Simulation summary

1. orthorhombic TcThGe2 (Pnma): r²SCAN+rVV10 total magnetic moment per atom 0.00 μB/atom
2. A-site-ordered perovskite Fe4Cu3HoO12 (Im-3): r2SCAN (remark: 4f moments left out) total magnetic moment per atom 0.70 μB/atom
3. NdIr2Ge2 (P4/nmm): r2SCAN (remark: 4f moments left out) total magnetic moment per atom 0.00 μB/atom
4. Mg16InGa7P8N32 (Cm): r²SCANh total magnetic moment per atom 0.00 μB/atom
5. hexagonal AlNi12V3 (P-6m2): r2SCAN total magnetic moment per atom 0.09 μB/atom
6. tetragonal ZrY4N5 (I4/mmm): r2SCAN total magnetic moment per atom 0.00 μB/atom
7. YZn3Ga (I4mm): r²SCAN+rVV10 total magnetic moment per atom 0.00 μB/atom
8. hexagonal NiCa2B (P-6m2): r2SCAN total magnetic moment per atom 0.00 μB/atom
9. monoclinic Al2FeLi3O6 (C2/m): r2SCAN total magnetic moment per atom 0.00 μB/atom
10. ScGeTe4 (Cmc21): r²SCAN+D4 total magnetic moment per atom 0.00 μB/atom
11. cubic ZrBaO3 (Pm-3m): HSE06 total magnetic moment per atom 0.00 μB/atom
12. tetragonal InKTe2 (I4/mcm): r²SCAN+rVV10 total magnetic moment per atom 0.00 μB/atom
13. LiSr2Rh (R3m): r²SCAN+rVV10 total magnetic moment per atom 0.00 μB/atom
14. hexagonal SnAg2Li (P63/mmc): r2SCAN total magnetic moment per atom 0.00 μB/atom
15. ilmenite-type TiCdO3: r2SCAN total magnetic moment per atom 0.00 μB/atom
16. perovskite BiSrO3: r²SCAN+rVV10 total magnetic moment per atom 0.00 μB/atom